Computed values

1. amorphous SiO2 with 4.1 OH per nm², (3-aminopropyl)triethoxysilane adsorbed, 1.45 nm² cell: r2SCAN+rVV10 (remark: one patch of a glass that a learned potential made; the slab has a lower form) closest O···H contact, O of the molecule to H of the surface 1.65 Å, maximum Si-O bond elongation upon adsorption 6 %, net Bader charge of the adsorbed molecule 0.10 e
2. amorphous Si3N4 surface with 4.3 NH2 nm⁻² and 4.3 NH nm⁻², RuO4 adsorbed on a full inhibitor layer of acetic acid (bound by AcOH + NH2* → C2H3O2* + NH3; 4.3 per nm²), less one molecule per cell,, 1.16 nm² of surface per supercell: r2SCAN+rVV10 (remark: one patch of a glass that a learned potential made; the slab has a lower form) closest O···H contact, O of the molecule to H of the surface 2.01 Å, height of the precursor's Ru relative to the undisturbed layer's topmost non-H atom -0.1 Å, net Bader charge of the adsorbed molecule -0.13 e
3. O-terminated TiN(111) with 1 ML O on the sites of the next N layer and H on 1/3 of the O atoms, acetylacetone (enol) adsorbed, 0.93 nm² of surface per supercell: r2SCAN+rVV10 closest O···H contact, O of the molecule to H of the surface 1.70 Å, net Bader charge of the adsorbed molecule 0.03 e
4. amorphous HfO2 with 6.7×10¹⁴ OH/cm², methoxo(methyl)bis(methylcyclopentadienyl)hafnium adsorbed on a full inhibitor layer of bis(dimethylamino)dimethylsilane (bound by SiMe2(NMe2)2 + H* → SiC4H12N* + C2H7N; 1.7 per nm²), less one molecule per cell,, 1.19 nm² of surface per supercell: r2SCAN+rVV10 (remark: one patch of a glass that a learned potential made) closest O···H contact, O of the molecule to H of the surface 1.77 Å, height of the precursor's Hf relative to the undisturbed layer's topmost non-H atom -1.1 Å, net Bader charge of the adsorbed molecule 0.01 e
5. amorphous TiO2 with 4.1×10¹⁴ OH/cm², H2O adsorbed on a full inhibitor layer of acetylacetone (enol) (bound by Hacac + OH* → C5H7O2* + H2O; 2.0 per nm²), 1.46 nm² of surface per supercell: r2SCAN+rVV10 (remark: one patch of a glass that a learned potential made) closest O···H contact, O of the molecule to H of the surface 1.68 Å, closest H···O contact, H of the molecule to O of the surface 1.81 Å, net Bader charge of the adsorbed molecule 0.02 e
6. Cu2O(100) with bridging OH at an areal density of 5.6/nm², standing in for copper's native oxide, butanal adsorbed, 1.43 nm² of surface per supercell: r2SCAN+rVV10 closest O···H contact, O of the molecule to H of the surface 1.79 Å, net Bader charge of the adsorbed molecule -0.01 e
7. amorphous Al2O3 with 7.2×10¹⁴ OH/cm², Mo(CO)6 adsorbed on a full inhibitor layer of pyridine (bound by pyridine → pyridine*; 0.9 per nm²), 1.11 nm² of surface per supercell: r2SCAN+rVV10 (remark: one patch of a glass that a learned potential made; the slab has a lower form) closest O···H contact, O of the molecule to H of the surface 1.87 Å, height of the precursor's Mo relative to the undisturbed layer's topmost non-H atom -0.9 Å, net Bader charge of the adsorbed molecule -0.05 e